Computed values

According to r2SCAN meta-GGA, Cs2ZrBr6 [P-3m1] has a volumetric mass density of 4.235 g/cm3, an average nearest-neighbor distance ⟨d_NN⟩ of 2.907 Å, a unit-cell edge length a of 7.692 Å, a c-axis length of 6.400 Å and a mean Br NN distance of 2.638 Å.